Simulation summary

When O(Cl) in rhombohedral Ba2 Cl1 N1 [R-3m] (25% O) is calculated with vdW-DF-cx, the total magnetization of the cell is 0.997 μB and the maximum spin magnetic moment on a single atom is 0.638 μB.
We ran HLE16 on Hg substituting for Na in K2NaAlP2 [Ibam] (10% Hg) and found that its total magnetization of the cell is 0.988 μB and its maximum spin magnetic moment on a single atom is 0.199 μB.
We ran r²SCAN on P substituting for O (next to 4 Gd) in Gd2Sn2O7 [Fd-3m] (1 in 28) and found that its total magnetization of the cell is 57 μB and its maximum spin magnetic moment on a single atom is 6.911 μB.
When H(i)^{0} in tetragonal O6 Ti2 V1 [P4_2/mnm] (36-atom cell) is calculated with optB88-vdW+U, the total magnetization of the cell is 5 μB and the maximum spin magnetic moment on a single atom is 1.223 μB.
We ran GGA-PBEsol on Co(Ge) in post-perovskite magnesium metagermanate [Cmcm] (1 in 6) and found that its total magnetization of the cell is 1 μB and its maximum spin magnetic moment on a single atom is 0.671 μB.
We ran LDA+U on substitutional Mn on the Y site in monoclinic Y₂C₃N₆ [C2/m] (with 25% manganese) and found that its total magnetization of the cell is 4 μB and its maximum spin magnetic moment on a single atom is 3.708 μB.
We ran HSE06 on N(i)^{0} in rhombohedral Sn1 Te8 Ti4 [R-3m] (26-atom cell) (remark: doubtful) and found that its total magnetization of the cell is 1 μB.
When a neutral Hf vacancy in HfSn2S6 [P-3m1] (36-atom cell) is calculated with LDA (remark: doubtful: the moment doesn't fit the electron count, so bands are partly filled on this k-mesh), the total magnetization of the cell is 0.654 μB and the maximum spin magnetic moment on a single atom is 0.106 μB.
We ran r²SCAN on Br(S) (next to 2 Ac and 1 Y) in monoclinic Ac1 Cs2 S4 Y1 [P2/m] (1 in 16) (remark: doubtful) and found that its total magnetization of the cell is 0.000 μB and its maximum spin magnetic moment on a single atom is 0.000 μB.
When Cd(Ga) (site 2 of 2) in orthorhombic ordered In0.4Ga0.6N [Imm2] (1 in 9) is calculated with GGA-PBEsol (remark: doubtful), the total magnetization of the cell is 0.184 μB and the maximum spin magnetic moment on a single atom is 0.025 μB.
We ran PBEsol+D3 on P(Cd)^{0} in rhombohedral Cd1 Li4 P2 [R-3m] (28-atom cell) (remark: doubtful: the moment doesn't fit the electron count, so bands are partly filled on this k-mesh) and found that its total magnetization of the cell is 0.812 μB and its maximum spin magnetic moment on a single atom is 0.182 μB.
We ran r²SCAN on Vac(As)^{0} (next to 4 Al) in rhombohedral Al5 As4 Ga3 P4 [R3m] (48-atom cell) (remark: doubtful) and found that its total magnetization of the cell is 1 μB and its maximum spin magnetic moment on a single atom is 0.123 μB.